Q: What does DFT (PBE) give for CuLi3 (#221) (remark: doubtful: it includes the strain energy of another functional's geometry)?
A: The enthalpy of mixing ΔH_mix with respect to pure Fm-3m lithium and Fm-3m copper is 32.27 meV/atom.